PET-MAD-S 1.6 (machine-learned potential) predicts that molybdenum on the palladium site in Pd$_{2}$B (space group Pnnm, No. 58) (sublattice concentration 1/16) has a substitution energy E$_{sub}$ of 1.53 eV.

DFT-LDA predicts that substitutional nitrogen in hexagonal-diamond germanium (sublattice concentration 1/48) (remark: doubtful) has a substitution energy E$_{sub}$ of 1.41 eV.

SevenNet-l3i5 (machine-learned potential) gives silicon on the germanium site in Yb$_{2}$SnGe$_{2}$ (space group P4/mbm, No. 127) (sublattice concentration 1/12) a substitution energy E$_{sub}$ of 0.35 eV.

HSE06 hybrid DFT gives rhodium on the hafnium site in AlB2-type hafnium diboride (sublattice concentration 1/8) a substitution energy E$_{sub}$ of 4.41 eV.

vdW-DF2 predicts that tin on the lead site in LaPdPb (space group P31m, No. 157) (sublattice concentration 1/9) (remark: doubtful: it includes the strain energy of another functional's geometry) has a substitution energy E$_{sub}$ of -0.35 eV.

r2SCAN meta-GGA gives platinum on the gold site in CrPd$_{2}$Au (space group P4/mmm, No. 123) (sublattice concentration 1/8) a substitution energy E$_{sub}$ of -0.08 eV.

r2SCAN+rVV10 gives hafnium on the niobium site in CuAu-type NbIr (sublattice concentration 1/16) a substitution energy E$_{sub}$ of -0.58 eV.

r2SCAN meta-GGA gives Al substituting for Ag in φ-AgIn2 (space group I4/mcm) (1 in 8) a substitution energy E$_{sub}$ of 0.24 eV.